{"compound": "hexagonal N5 Nb3 Ta2", "space_group": "P-6m2, no. 187", "system": "under biaxial strain of -2.25% in the (0001) plane, other dimensions fixed", "method": "DFT-r2SCAN", "lowest optical phonon frequency at Γ (imaginary shown as negative) [1/cm]": 97.59}
{"compound": "orthorhombic Nb1 Ta1", "space_group": "Cmmm, no. 65", "method": "DFT-PBEsol", "lowest optical phonon frequency at Γ (imaginary shown as negative) [1/cm]": 116.8}
{"compound": "rhombohedral Al1 Ga2 O6 Sc1", "space_group": "R3, no. 146", "method": "MACE-MPA-0 (machine-learned potential)", "lowest optical phonon frequency at Γ (imaginary shown as negative) [1/cm]": 157.8}
{"compound": "rhombohedral Bi1 In3 O6", "space_group": "R3, no. 146", "method": "DFT (LDA)", "lowest optical phonon frequency at Γ (imaginary shown as negative) [1/cm]": 113.5}
{"compound": "orthorhombic indium(II) selenide", "space_group": "Pnnm, no. 58", "method": "WC", "lowest optical phonon frequency at Γ (imaginary shown as negative) [1/cm]": 33.68}
{"compound": "KSbN2O8", "space_group": "R-3", "method": "DFT-PBE", "lowest optical phonon frequency at Γ (imaginary shown as negative) [1/cm]": 44.18}
{"compound": "tetragonal Ni1 Rh2", "space_group": "I4/mmm, no. 139", "method": "MACE-MPA-0 (machine-learned potential)", "lowest optical phonon frequency at Γ (imaginary shown as negative) [1/cm]": 137.0}
{"compound": "α-Ti", "space_group": "P63/mmc", "system": "+2.25% uniaxial strain along [0001]", "method": "PET-OMAD-S (machine-learned potential)", "lowest optical phonon frequency at Γ (imaginary shown as negative) [1/cm]": 122.0}
{"compound": "cubic CaTiO3", "space_group": "Pm-3m", "system": "at 1.5 GPa", "method": "DFT (LDA)", "lowest optical phonon frequency at Γ (imaginary shown as negative) [1/cm]": -144.3}
{"compound": "Al2PSb", "space_group": "P-4m2", "method": "PET-MAD-S 1.6 (machine-learned potential)", "lowest optical phonon frequency at Γ (imaginary shown as negative) [1/cm]": 102.8}
{"compound": "orthorhombic Hf7 Si8 V1", "space_group": "Pmmm, no. 47", "method": "PET-OMAD-S (machine-learned potential)", "lowest optical phonon frequency at Γ (imaginary shown as negative) [1/cm]": -62.44}
{"compound": "tetragonal Mg2 S1 Se1", "space_group": "P-4m2, no. 115", "system": "uniaxial strain ∥ [110]: +1%, transverse dimensions constant", "method": "DFT-PBEsol", "lowest optical phonon frequency at Γ (imaginary shown as negative) [1/cm]": 98.13, "ε_∞ (isotropic average)": 4.436, "mean long-wavelength refractive index": 2.106}
{"compound": "hexagonal lanthanum sesquioxide", "system": "[1-100]–[11-20] shear strain: +2.25%", "method": "DFT-PBEsol", "lowest optical phonon frequency at Γ (imaginary shown as negative) [1/cm]": 103.6}
{"compound": "tetragonal O6 Pb2 Sn1 Ta1", "space_group": "P4/mmm, no. 123", "method": "SevenNet-l3i5 (machine-learned potential)", "lowest optical phonon frequency at Γ (imaginary shown as negative) [1/cm]": -114.8}
{"compound": "Tl3SbTe3", "space_group": "R3m", "method": "DFT-PBEsol", "lowest optical phonon frequency at Γ (imaginary shown as negative) [1/cm]": 18.93}
{"compound": "tetragonal Ge1 O6 Pb1 Ti2", "space_group": "P4/mmm, no. 123", "method": "DFT-PBEsol", "lowest optical phonon frequency at Γ (imaginary shown as negative) [1/cm]": -208.3}